DFT results

formula  space group  system  method  remark  result
Au2SnU  R-3m  Ga-on-Sn substitution (Ga(Sn)), 1/8 substitution  DFT-LDA  -  density of states within about 0.4 eV of the Fermi energy 1.883 states/eV per atom; total spin moment ms of the cell 0.000 Bohr magnetons; largest on-site spin moment 1.966 Bohr magnetons
As4Ga2Sr3  C2/m  -  SG4  -  density of states within about 0.4 eV of the Fermi energy 0.128 states/eV per atom
MnP2Rb2S6 (010)  P21/c  thickness t = 12.2 Å  DFT (PBEsol)  -  E_vac − E_CBM 3.00 eV
HfTi7N8  Cmmm  neutral N interstitial, 32-atom cell, from the pure elements  PET-MAD-S 1.6 (machine-learned potential)  -  ΔEf 3.72 eV
V8Sn  -  (101) film, about 12 Å thick ({310} on the underlying cubic axes), with Pb for the outermost Sn  DFT (PBEsol)  -  work function φ 3.75 eV
FeSiTi  P-62m  neutral missing Fe atom (v(Fe)), 27-atom supercell  r2SCAN+rVV10  -  density of states within about 0.4 eV of the Fermi energy 0.663 states/eV per atom; spin polarization near the Fermi level -9.18 %; total spin moment ms of the cell 10.93 Bohr magnetons; largest on-site spin moment 1.987 Bohr magnetons
Al3Ir  Cmcm  -  DFT (PBEsol)  -  density of states within about 0.4 eV of the Fermi energy 0.227 states/eV per atom
Sr2In  P31m  neutral In vacancy (9-fold site), 27-atom cell, Sr-rich  DFT (PBEsol)  -  ΔEf 0.29 eV
Sb4V5  I4/m  Nb-on-vanadium substitution (Nb(V)) (12-fold site), 1/15 substitution  r2SCAN+SOC  -  energy of substitution -0.21 eV
AuSr2  I4/mcm  neutral Sr on the Au site (Sr(Au)), 24-atom supercell  DFT (PBEsol)  -  density of states within about 0.4 eV of the Fermi energy 0.837 states/eV per atom
γ-Ba4O9Ta2  P63/m  -  HSE06 hybrid DFT  -  computed largest energy gap near the Fermi level 5.603 eV; computed gap between the highest occupied and lowest unoccupied levels 5.603 eV
As5Ga6P  P-4m2  neutral missing Ga atom (v(Ga)) (site 2 of 3), 24-atom supercell  WC  -  computed largest energy gap near the Fermi level 0.579 eV; computed gap between the highest occupied and lowest unoccupied levels 0.000 eV
HfSc2Pt2Ag3  Amm2  -  r2SCAN meta-GGA  -  theoretical density 10.81 g cm⁻³; average nearest-neighbor distance 2.766 Å; a-axis length 3.260 Å; lattice parameter b 12.64 Å; lattice parameter c 7.323 Å; average distance from Sc to its 12 nearest neighbors 3.008 Å
perovskite LaNiO3  R-3c  Br-on-O substitution (Br(O)), 1/24 substitution  HSE06 hybrid DFT  -  spin polarization near the Fermi level 100 %; total spin moment ms of the cell 9 Bohr magnetons
HfZrC2  P-3m1  neutral Zr vacancy (site 1 of 2), 36-atom cell, from the pure elements  r2SCAN-L  doubtful: it includes the strain energy of another functional's geometry  ΔEf 9.17 eV
Ir8Nb  I4/mmm  -  MACE-MPA-0 (machine-learned potential)  -  elastic modulus C44 220.2 GPa; polycrystalline Poisson's ratio ν (Hill average) 0.281; polycrystalline longitudinal elastic wave velocity vl 5.602 km/s; polycrystalline transverse sound velocity 3.094 km/s; elastic Debye temperature θD 417.8 K
Ag2AsS4Tl (010)  I222  thickness t = 10.2 Å  r2SCAN+SOC  doubtful: it includes the strain energy of another functional's geometry  E_surf 0.19 J m⁻²
Cd4Pt2Sr  P42/mnm  Ir-on-Pt substitution (Ir(Pt)), 1/8 substitution  r2SCAN meta-GGA  -  density of states within about 0.4 eV of the Fermi energy 0.360 states/eV per atom
SrIn2I4  C2/m  (100) surface, 18.2 Å film  HSE12  -  computed bandgap 3.33 eV
Nb2Mo4IrAl  Pm  neutral Ir-on-Nb antisite (site 1 of 2), 32-atom cell  r2SCAN meta-GGA  -  average outward displacement of the defect's nearest neighbors -0.020 Å; maximum displacement of a host atom from its unrelaxed position 0.069 Å
Hf2SSe7SnZr  Cm  -  rev-vdW-DF2  -  density of states within about 0.4 eV of the Fermi energy 0.222 states/eV per atom; mixing enthalpy with respect to C2/m Hf2ZrSnSe8 and C2/m Hf2ZrSnS8 -3.480 meV/atom
FSeZn (100)  C2  thickness t = 10.2 Å  r2SCAN+D3(BJ)-ATM  -  E_vac − E_CBM 4.35 eV
Ga2NiPtSr  Cmme  Cu-on-Ni substitution (Cu(Ni)), 1/6 substitution  r2SCAN+SOC  -  density of states within about 0.4 eV of the Fermi energy 0.489 states/eV per atom
CuInMn2Se4  I-42m  -  DFT-LDA  -  largest on-site spin moment 4.383 Bohr magnetons